Q: What does transition-state theory on RPBE with PBEsol's prefactor give for Cu/Cu(100), single adatom at a close-packed step with alternating Cu and Ta edge atoms (remark: the same calculation in r2SCAN+rVV10 missed its lab check on barriers; the added element's arrangement is assumed)?
A: The rate per path of hopping on the terrace (25 °C) is 1400 s⁻¹, the rate per path of hopping on the terrace (100 °C) is 110000 s⁻¹, the rate per path of hopping on the terrace (250 °C) is 1.6e+07 s⁻¹ and the rate per path of hopping on the terrace (400 °C) is 2.5e+08 s⁻¹.

Task: estimate the transition-state theory on RPBE with PBEsol's prefactor result for a single Rh adatom at an A step (with a square microfacet), with Cu in every second site of its edge, of Rh(111) (remark: the same calculation in r2SCAN+rVV10 missed its lab check on barriers; the added element's arrangement is assumed; only a scale, as the barrier is under 3 kT).
Answer: rate per path of hopping on the terrace (400 °C) 1.4e+11 s⁻¹